formula; symmetry; case; theory; remark; result
orthorhombic FePt15Se16; Fmm2; -; r2SCAN; the magnetic order is undecided; "largest atomic moment 3.38 μB; magnetisation 0.07 T"
BaB2Se6; Cmce; -; DD-RSH-CAM with spin-orbit coupling; -; calculated band gap 3.2 eV
tetragonal ThAsTe; P4/nmm; -; r2SCAN; -; "shear modulus 37 GPa; Young's modulus 95 GPa"
orthorhombic KCuHfS3; Cmcm; (011) surface; r2SCAN+rVV10; -; surface energy 0.6 J/m2
triclinic (H3O)2HfF6; P-1; spin-paired calculation; r2SCAN+rVV10; -; formation energy -2.3 eV/atom
triclinic CaGd4O7; P-1; (010) surface; r2SCAN; -; surface energy 1.1 J/m2
orthorhombic Rb3AuSn4; Pmmn; -; r2SCAN+rVV10; -; net magnetic moment 0.0 μB/atom
beta-silver(I) selenide; -; (001) surface; r2SCAN+rVV10; -; surface energy 0.7 J/m2
hexagonal CaNi2Cu3; P6/mmm; -; r2SCAN; -; mean energy of a set of vacancies 1.47 eV
monoclinic Ag2SnTe3; Cc; (111) surface; r2SCAN+rVV10; -; surface energy 0.4 J/m2
tetragonal Au5Sn4; I4/m; -; r2SCAN+rVV10; -; net magnetic moment 0.0 μB/atom
hexagonal Zr5SiSb3; P63/mcm; (11-20) surface; r2SCAN+rVV10; -; work function 4.0 eV
scheelite-type silver pertechnetate; I41/a; (213) surface; the study of adsorption in HSE06+D4 (starting from r2SCAN's structures); -; adsorption energy of CO by HSE06+D4 -0.49 eV
rhombohedral Sr3Co2O6; R-3c; (11-23) surface; the study of adsorption in HSE06 (starting from r2SCAN's structures); -; adsorption energy of H by HSE06 -2.25 eV
rhombohedral Cs2BaP2O6; R-3m; -; r2SCAN+rVV10; -; "shear modulus 20 GPa; Young's modulus 54 GPa"
rhombohedral ScAsO3; R3m; -; r2SCAN; -; net magnetic moment 0.0 μB/atom